r2SCAN+rVV10 predicts that InAlSb2 (space group P-4m2, No. 115) has a mean In on-site force constant of 120 N/m, a mean Al on-site force constant of 124 N/m and a mean Sb on-site force constant of 139 N/m.
r²SCAN gives ZnF2 (zinc(II) fluoride) (space group Pbcn, No. 60) a mean Zn on-site force constant of 173 N/m and a mean F on-site force constant of 111 N/m.